Task: estimate the r²SCAN result for Ir3VY2 in R-3m.
Answer: V–Ir nearest-neighbor distance 2.56 Å and Y–Ir nearest-neighbor distance 2.94 Å